{"formula": "Ag2PdCl4", "sg": "Cmce", "xc": "DFT-r2SCAN", "effective mass of electrons along the crystallographic a axis [m0]": 3.3, "c-axis electron effective mass [m0]": 3.7, "b-axis electron effective mass [m0]": 4.0}